DFT results

According to PBEsol, wurtzite-type GaN with calcium substituted on 12.5% and germanium on 12.5% of the cation sites (stress-free, one Ga36Ca6Ge6N48 SQS, homogeneous ferroelectric reversal along the path through the layered-hexagonal nonpolar reference) (remark: the same calculation in r2SCAN+rVV10 missed its lab check; real films switch at far lower fields) has an intrinsic coercive field from the path's steepest slope (forward) of 37.5 MV/cm and an intrinsic coercive field from the path's steepest slope (backward) of 37.7 MV/cm.
According to r2SCAN-D4/SMD//B3LYP-D4 with no outer waters, the aqueous conversion of [Y(HSO4)(H2O)8]²⁺ (tricapped trigonal prismatic, singlet, ligand bound by 1 sulfuryl O, protonated at sulfuryl O) to [Y(HSO4)(H2O)7]²⁺ (dodecahedral, singlet, ligand bound by 1 sulfuryl O, protonated at sulfuryl O) (balanced by liquid water; ligand, in any protonation state: sulfate) (remark: not checked against measurements) has a standard Gibbs energy change at 25 °C of -13.4 kJ/mol.